Calculated properties

When Ag5Cd5Sr2 [#187] is calculated with AM05 (remark: doubtful), the density of states within about 0.4 eV of the Fermi level is 0.485 states/eV per atom.
When Al2BN5Sc2 [#160] is calculated with GGA-PBE, the volume is 11.3 Å³ per atom.
We ran r²SCAN+rVV10 on IrO4W [#187] (remark: doubtful: it includes the strain energy of another functional's geometry) and found that its energy of formation is -0.90 eV per atom.
When Hf4PtZn [#12] is calculated with r²SCAN, the energy of formation is -0.52 eV per atom.